Computed values

An H atom (of a hydroxyl; nearest O at 0.971 and 2.09 Å; its O has Zn at 2.05 Å (which has 5 O), In at 2.15 Å (6 O)) at interstitial H (charge -1; as a hydroxyl; nearest metals Zn at 2.7 Å, In at 2.7 Å, Ga at 3.0 Å, Ga at 3.1 Å and In at 3.2 Å) in low-density amorphous InGaZnO$_{4}$ (5.24 g/cm³) was studied in HSE06 on r²SCAN geometries (remark: such values missed their lab check, which had only other elements; a learned potential made the glass; metals trap two of the electrons, and in HSE06 such forms are almost never as stable as charge +1; includes a lasting rearrangement of the glass), where its C_Q (e²qQ/h) of ²H equals 0.281 MHz and its electric field gradient asymmetry parameter equals 0.04.